r2SCAN gives the (100) face of LaPdSn$_{2}$ intermetallic in Cmcm (4.5 Å thin film) a density of states within about 0.2 eV of the Fermi level of 0.740 states/eV per atom.
PBEsol predicts that the (100) face of B19 TiPd in Pmma (11.3 Å thin film) has a density of states within about 0.2 eV of the Fermi level of 1.388 states/eV per atom.
r²SCAN+SOC predicts that the (100) face of BaMg$_{2}$Ga$_{6}$ intermetallic in Immm (4.3 Å thin film) has a density of states within about 0.2 eV of the Fermi level of 0.308 states/eV per atom.
HSE06+D3(BJ) predicts that a freestanding sheet of titanium ditelluride (TiTe$_{2}$) in P6$_{3}$mc (layer number N = 1) has a density of states within about 0.2 eV of the Fermi level of 0.314 states/eV per atom.
HSE06 gives the (10$\bar{1}$1) face of Au$_{4}$Zn intermetallic in R$\bar{3}$m (10.0 Å thin film) a density of states within about 0.2 eV of the Fermi level of 0.292 states/eV per atom.
PBEsol gives the (100) face of BaIrNiSi$_{2}$ (barium iridium nickel silicide) in I$\bar{4}$m2 (6.0 Å thin film) a density of states within about 0.2 eV of the Fermi level of 0.578 states/eV per atom.
rMS-RPBEl predicts that the (100) face of Sr$_{2}$Cu$_{2}$Zn intermetallic in Immm (8.5 Å thin film) has a density of states within about 0.2 eV of the Fermi level of 0.626 states/eV per atom.
PBEsol gives the (010) face of ScCoTiSi$_{2}$ (scandium cobalt titanium silicide) in C2/m (5.8 Å thin film) a density of states within about 0.2 eV of the Fermi level of 1.063 states/eV per atom.